At the HSE06 ΔSCF on r²SCAN geometries level, a Ga atom (neighbours O at 1.76, 1.88, 1.88 and 1.90 Å; nearest metal Ga at 2.97 Å) in a-InGaZnO₄ (low density, 5.53 g/cc) (defect-free, melt-quenched sample 5) (remark: not checked against measurements; a learned potential made the glass) shows a ΔBE(Ga 2p) relative to the Ga mean in the defect-free film of -0.17 eV.
At the ωB97M-V//r²SCAN+rVV10 level, the ligand transfer F* + SiHCl(CH3)2 → Cl* + SiHF(CH3)2, which hands Cl to a top Si atom (originally bonded to 3 O and 1 F) on SiO₂(101) (α-cristobalite) with 4.9 F nm⁻² (in-plane supercell area: 1.63 nm2) (remark: r2SCAN+rVV10 missed its lab check on barriers) shows an intrinsic activation energy (relative to the adsorbed reactant) of 1.88 eV, a transition state energy with respect to the separated reactants of 1.45 eV, a reverse reaction barrier with the products still adsorbed of 1.62 eV and an overall activation barrier including product desorption (maximum energy increase from any state to a subsequent one) of 1.88 eV.
At the RPBE at r²SCAN's lattice level, the (Y_Hf–N_O) defect complex in monoclinic HfO₂ (P2₁/c, #14) (charge +4, at a 3-fold site of O, C1 symmetry, local vibrational mode: the 3rd highest of 3) (remark: its lab check passed, but had no case like this) shows a harmonic frequency of 873 1/cm.
At the harmonic transition-state theory on optB88-vdW//rev-vdW-DF2 level, the dissociation of adsorbed Al(CH₃)₂Cl into adsorbed Al(CH₃)₂ and Cl on Mo(321) (remark: the same calculation in rev-vdW-DF2 missed its lab check on barriers; it probably has a faster way to split; no saddle, as the path falls straight to the products) shows a log10 of the reverse rate constant in s⁻¹ at 300 °C, per site at unit coverages of 6.0 and a log10 of the reaction probability per incident gas molecule at 300 °C of 0.0.
At the PBE0-D3(BJ) level, gaseous Ti(N(CH3)2)3Cp shows a bond length between the central Ti atom and the ligand N atom of 1.913 Å, a shortest Ti-C coordination bond length, central Ti to ligand C of 2.401 Å, a maximum Ti-C bond length (center to ligand) of 2.427 Å, a q_IAO(Ti) of the central atom of 1.30 e and a partial atomic charge of the central Ti by Bader partitioning of 2.04 e.
According to r2SCAN meta-GGA, the recoil ejection of Cl from the surface of H-covered Si(111) (one H on each first-layer Si) after incorporating 2.6 HCl units per nm² of surface (Cl knocked outward at 0° to the surface normal, no atom higher, 1 Cl-Si bond to the substrate, 1.15 nm² supercell at 0 K) (remark: this method missed its lab check on differences between elements' cohesive energies) has a single-point removal energy of neutral Cl with no geometry optimization of 4.43 eV.
According to RPBE//r²SCAN+rVV10, the reaction Hacac → acac* + H* (by O-H scission; Hacac = acetylacetone (enol)) on Ru (0001), bare (1.01 nm² periodic slab model) (remark: r2SCAN+rVV10 missed its lab check on barriers) has an E_a from the adsorbed state of 0.67 eV and an E_TS relative to the separated reactants of 1.11 eV.
According to ωB97X-D3(BJ), the transition state of the gas-phase oxidative addition MoHCp(CO)2 + NH3 → MoH2(NH2)Cp(CO)2 (on the S = 0 spin surface) has a breaking N–H bond length of 1.64 Å, a MBO(N–H) for the breaking bond of 0.28, a Mo···N separation in the nascent bond of 2.16 Å, a Mayer bond order of the forming Mo-N bond of 0.71, a Mo···H separation in the nascent bond of 1.71 Å and a Mayer bond order of the forming Mo-H bond of 0.56.